DFT results

- fluorinated α-Al2O3(0001) with 5.1 terminal F and 5.1 bridging F per nm², recoil ejection of F from the surface, F atom 2.33 Å below the topmost atom, with 3 F-Al bonds to the surface, 14.99 eV recoil along the outward surface normal, 1.37 nm² cell, 0 K, single trajectory: r2SCAN molecular dynamics height gained by the fluorine atom after 45.65 fs 3.52 angstrom, height gained by the fluorine atom after 58.72 fs 4.07 angstrom, height gained by the fluorine atom after 71.16 fs 4.54 angstrom
- initially bare amorphous InGaZnO4 surface modified by 3.4 added HF per nm², recoil ejection of F from the surface, one trajectory with 6.529 eV imparted along the outward normal to F lying 0.90 Å below the uppermost atom and held to the surface by 1 F-In bond, 1.16 nm² surface cell at 0 K: r2SCAN molecular dynamics (remark: the fragment may still share charge with the slab where its flight was stopped; a learned potential made the glass) height gained by the fluorine atom after 6.73 fs 0.54 angstrom, height gained by the fluorine atom after 14.03 fs 1.07 angstrom, height gained by the fluorine atom after 20.78 fs 1.51 angstrom, height gained by the fluorine atom after 29.66 fs 2.02 angstrom, height gained by the fluorine atom after 40.16 fs 2.55 angstrom, height gained by the fluorine atom after 50.66 fs 3.03 angstrom
- (100) surface of aluminum, initially bare, with 18.9 fluorine atoms added per square nanometer, recoil ejection of F from the surface, one trajectory with 9.075 eV imparted along the outward normal to F lying 0.01 Å below the uppermost atom and held to the surface by 1 F-Al bond, 1.27 nm² surface cell at 0 K: r2SCAN molecular dynamics height gained by the fluorine atom after 5.75 fs 0.54 angstrom, height gained by the fluorine atom after 12.21 fs 1.07 angstrom, height gained by the fluorine atom after 18.4 fs 1.50 angstrom, height gained by the fluorine atom after 27.13 fs 2.01 angstrom, height gained by the fluorine atom after 37.36 fs 2.51 angstrom, height gained by the fluorine atom after 50.8 fs 3.07 angstrom